## rhombohedral WSiC2 (R3m, rhombohedral), Ga_Si, dopant: Ga, 25%
PBE results
DOS within ~0.4 eV of EF: 0.335 states/eV per atom

## CaCu5-type LaNi5 (P6/mmm), neutral Ni vacancy (6-fold site), 36-atom cell
PBEsol results
DOS within ~0.4 eV of EF: 1.089 states/eV per atom
spin polarization around the Fermi energy: -27.16 %
total spin magnetic moment of the cell: 7.196 Bohr magnetons
maximum site-projected spin moment: 0.316 Bohr magnetons

## rhombohedral InAlPSb (R3m, rhombohedral)
PBE results
DOS within ~0.4 eV of EF: 0.417 states/eV per atom

## tetragonal ordered Sn0.75Ge0.25 (I-42d, tetragonal)
PBEsol results
DOS within ~0.4 eV of EF: 0.475 states/eV per atom
alloy formation energy referenced to the I41/amd phases of tin and germanium: 14.54 meV atom⁻¹

## monoclinic Sc3HfZr2FeTe2 (Pm, monoclinic)
r2SCAN results
remark: doubtful
DOS within ~0.4 eV of EF: 0.834 states/eV per atom

## orthorhombic ordered Hf0.25Zr0.75N (Cmmm, orthorhombic), P_N (next to 2 Hf and 4 Zr), dopant: P, 25%
SCAN results
DOS within ~0.4 eV of EF: 0.302 states/eV per atom

## tetragonal Ni3Fe (I4/mmm, tetragonal)
PBEsol results
DOS within ~0.4 eV of EF: 0.986 states/eV per atom
spin polarization around the Fermi energy: -52.78 %
maximum site-projected spin moment: 2.742 Bohr magnetons
experiment: Ni3Fe (Cu3Au type, Pm-3m): ordered moment = 2.97 μB (for Fe, ordered, neutron diffraction)

## trigonal NbWSSe3 (P3m1, trigonal), vanadium substitutional on W, 1 out of 4
r²SCAN+D3(BJ) results
remark: doubtful
DOS within ~0.4 eV of EF: 0.466 states/eV per atom

## monoclinic ordered Ge0.5Si4.5C2 (Cm, monoclinic)
LDA results
DOS within ~0.4 eV of EF: 0.102 states/eV per atom

## cubic AuAlGa (F-43m, cubic)
PBEsol results
DOS within ~0.4 eV of EF: 0.293 states/eV per atom
formation energy referenced to the Fm-3m phases of AuAl2 and AuGa2: 2.230 meV atom⁻¹

## hexagonal ZrN (P63/mmc, hexagonal), P_N, dopant: P, 5.56%
PBE results
remark: doubtful: the k-mesh, or the interpolation on it, may be too coarse
DOS within ~0.4 eV of EF: 0.382 states/eV per atom

## rhombohedral ordered Hf0.8Ti0.2N (R-3m, rhombohedral), C_N (site 3 of 3), dopant: C, 20%
PBE results
DOS within ~0.4 eV of EF: 0.309 states/eV per atom

## monoclinic MoSi3C4 (Cm, monoclinic), Si_C^{×} (site 8 of 8), 32-atom host supercell
LDA results
DOS within ~0.4 eV of EF: 0.233 states/eV per atom

## HgSiCSe, freestanding sheet, biaxial strain ε∥ = +1.5%
PBE results
DOS within ~0.4 eV of EF: 0.346 states/eV per atom

## rhombohedral Ta8C5 (R-3m, rhombohedral)
r2SCAN results
DOS within ~0.4 eV of EF: 0.394 states/eV per atom

## orthorhombic BaSrRu2O6 (Imm2, orthorhombic), N_O (site 2 of 3), dopant: N, 16.7%
SCAN results
DOS within ~0.4 eV of EF: 0.345 states/eV per atom
total spin magnetic moment of the cell: 0.001 Bohr magnetons
maximum site-projected spin moment: 0.000 Bohr magnetons